First-principles data

Formula & Case & Method & Remark & E_seg (vs. film center, negative = favorable) [eV per Y] \\
\hline
freestanding (101)-oriented tetragonal ZrO2 (P42/nmc) thin film with a thickness of 6 cation layers & indexed on a 3.6 × 3.6 × 5.2 Å cell, 1×2 cell, bare, doped with 2 Y for Zr and 1 O vacancy per 91 Å² cell, dopants in the second cation layer & PBEsol on r²SCAN+rVV10 geometries & the same calculation in r2SCAN+rVV10 missed its lab check & -0.564 \\